{"compound": "the reaction O2* → 2 O* on Rh(211) precovered with 1.7 (MeCp) per nm²", "system": "1.78 nm² cell", "method": "rev-vdW-DF2", "remark": "this method missed its lab check on clean surfaces' barriers; the layer has a lower arrangement that the search missed; counts from the reactant's rearranged layer; the top may be too high, as its layer is in a higher form than the reactant's; the clean surface's value is doubtful; the clean surface's cell may differ in width", "change in transition-state energy from the clean surface, with both energies relative to the gas [eV]": -0.21}
{"compound": "reaction Ir(C2H4)2(acac)* → Ir(C2H4)(acac)* + C2H4* on Ir(211) precovered with 7.7 CO per nm²", "system": "1.82 nm² cell, acac: acetylacetonate", "method": "RPBE//rev-vdW-DF2", "remark": "DFT didn't follow the whole path; the clean surface's value is doubtful; it binds differently on the clean surface", "change in transition-state energy from the clean surface, with both energies relative to the gas [eV]": 5.10}
{"compound": "the reaction Ni(CH2CHCH2)(Cp)* → Ni(cyclo[CCHCHCHCH])(CH2CHCH2)* + H* on Ni/Si-terminated NiSi(111) precovered with 7.8 Ni per nm²", "system": "1.16 nm² cell", "method": "optB88-vdW//rev-vdW-DF2", "remark": "the same calculation in rev-vdW-DF2 missed its lab check on clean surfaces' barriers; it binds differently on the clean surface", "change in transition-state energy from the clean surface, with both energies relative to the gas [eV]": -1.87}
{"compound": "reaction Ru(CH2CHCHCH2)(PhEt)* → Ru(CH2CHCHCH2)* + PhEt* on Ru(10-15) precovered with 5.9 NH per nm²", "system": "1.69 nm² cell, PhEt: ethylbenzene", "method": "RPBE//rev-vdW-DF2", "remark": "the barrier may be far too high, as the path may not begin at the reactant's lowest pose; the layer rearranges into a higher form than its reference, and a lower one may exist; the search may have missed a lower arrangement of the layer; the clean surface's value is doubtful", "change in transition-state energy from the clean surface, with both energies relative to the gas [eV]": 2.44}
{"compound": "dissociation of adsorbed CH₃CH₂I into adsorbed CH₂CH₂I and H on Br-precovered Mo(110) (5.3 Br atoms per nm²)", "system": "slab area 1.12 × 10⁻¹⁴ cm² per cell", "method": "rev-vdW-DF2", "remark": "this method missed its lab check on clean surfaces' barriers; the layer rearranges into a higher form than its reference, and a lower one may exist; the clean surface's value is doubtful; the saddle is mainly another motion than the bond's breaking; further bonds break past the saddle", "change in transition-state energy from the clean surface, with both energies relative to the gas [eV]": 0.78}